Simulation summary

AgGaSe2(101) with a Zn(0001) overlayer by r²SCAN+rVV10 → smallest cross-interface atomic separation 2.52 Å, interfacial dipole energy -0.247 eV
RbCaF3(110) with a Mo(110) overlayer, coincidence cell 2 by r²SCAN+rVV10 → smallest cross-interface atomic separation 2.10 Å, interfacial dipole energy 1.14 eV
SiGe(110) with a Bi(0001) overlayer by r²SCAN+rVV10 → smallest cross-interface atomic separation 2.72 Å, interfacial dipole energy -0.988 eV
TlErS2(0001) with a Mg(0001) overlayer by r²SCAN+rVV10 → smallest cross-interface atomic separation 3.01 Å, interfacial dipole energy 0.327 eV
cubic C(111) with a CdAs2(100) overlayer by r²SCAN+rVV10 → smallest cross-interface atomic separation 2.06 Å
CaF2(110) with an Y2C(10-14) overlayer by r²SCAN+rVV10 → smallest cross-interface atomic separation 2.37 Å, interfacial dipole energy 1.92 eV
K2SO4(010) with a Sr3SnO(110) overlayer by r²SCAN+rVV10 → smallest cross-interface atomic separation 2.68 Å, interfacial dipole energy 0.537 eV
Na2PtO2(011) with a Ti6Ge5(110) overlayer by r²SCAN+rVV10 → smallest cross-interface atomic separation 2.03 Å, interfacial dipole energy 3.62 eV
RbDyO2(0001) with a Na(110) overlayer by r²SCAN+rVV10 → smallest cross-interface atomic separation 4.41 Å, interfacial dipole energy 1.42 eV
P-3m1 TiSe2(0001) on F-43m HfPdSn(110) by r²SCAN+rVV10 → smallest cross-interface atomic separation 2.49 Å, interfacial dipole energy 1.38 eV
cubic C(100) with a cubic ZrO2(111) overlayer, coincidence cell 3 by r²SCAN+rVV10 → smallest cross-interface atomic separation 1.28 Å
BP(100) with an AgLaOS(001) overlayer by r²SCAN+rVV10 → smallest cross-interface atomic separation 2.13 Å
Ag2GeS3(100) with a Pd(111) overlayer by r²SCAN+rVV10 → smallest cross-interface atomic separation 2.31 Å, interfacial dipole energy 0.348 eV
LiNbO2(0001) with an Au(111) overlayer by r²SCAN+rVV10 → smallest cross-interface atomic separation 2.80 Å, interfacial dipole energy 3.66 eV
Im-3m Mo(100) on Pm-3m Mg3NF3(100) by r²SCAN+rVV10 → smallest cross-interface atomic separation 2.24 Å, interfacial dipole energy 1.72 eV
Ca4As2O(001) with a Nb(100) overlayer by r²SCAN+rVV10 → smallest cross-interface atomic separation 3.03 Å, interfacial dipole energy 1.99 eV
F-43m SiGe(110) on F-43m GaAs(100), fit 2 by r²SCAN+rVV10 → smallest cross-interface atomic separation 2.32 Å
LaCuOSe(100) with an Y5Si3(10-10) overlayer by r²SCAN+rVV10 → smallest cross-interface atomic separation 2.17 Å, interfacial dipole energy 0.385 eV
Fm-3m Cu(111) on C2/m Y2Si2O7(110) by r²SCAN+rVV10 → smallest cross-interface atomic separation 2.07 Å, interfacial dipole energy 1.05 eV
BeSiN2(010) with a hexagonal Co(10-11) overlayer by r²SCAN+rVV10 → smallest cross-interface atomic separation 2.00 Å, interfacial dipole energy -0.0773 eV
AgScSe2(10-12) with a ZrSi2(001) overlayer by r²SCAN+rVV10 → smallest cross-interface atomic separation 2.41 Å, interfacial dipole energy -0.0609 eV
Lu2O3(100) with a Mo(100) overlayer by r²SCAN+rVV10 → smallest cross-interface atomic separation 1.97 Å, interfacial dipole energy 2.34 eV
CaNb2O6(010) with a Cu(110) overlayer, coincidence cell 2 by r²SCAN+rVV10 → smallest cross-interface atomic separation 1.91 Å, interfacial dipole energy -0.121 eV
Bi2Te2S(0001) with a Cr(111) overlayer by r²SCAN+rVV10 → smallest cross-interface atomic separation 2.72 Å, interfacial dipole energy -0.804 eV
KO(111) with a Nb(111) overlayer by r²SCAN+rVV10 → smallest cross-interface atomic separation 1.82 Å, interfacial dipole energy 2.49 eV
Fm-3m Al(110) on I-42d CuGaTe2(110) by r²SCAN+rVV10 → smallest cross-interface atomic separation 2.43 Å, interfacial dipole energy -0.382 eV
trigonal SiO2(10-10) with an AlPO4(10-10) overlayer by r²SCAN+rVV10 → smallest cross-interface atomic separation 1.67 Å
ThSiO4(110) with a Ti(10-11) overlayer by r²SCAN+rVV10 → smallest cross-interface atomic separation 1.95 Å, interfacial dipole energy 0.631 eV
TaRuSb(100) with an Al(100) overlayer by r²SCAN+rVV10 → smallest cross-interface atomic separation 2.53 Å, interfacial dipole energy 0.454 eV
Ta2O5(100) with a Co2Si(001) overlayer by r²SCAN+rVV10 → smallest cross-interface atomic separation 1.90 Å, interfacial dipole energy 0.138 eV
PdS2(001) with a ThRh3(110) overlayer by r²SCAN+rVV10 → smallest cross-interface atomic separation 2.29 Å, interfacial dipole energy -0.523 eV
Fddd TiSi2(001) on P4/nmm PrSF(001) by r²SCAN+rVV10 → smallest cross-interface atomic separation 2.45 Å, interfacial dipole energy -0.846 eV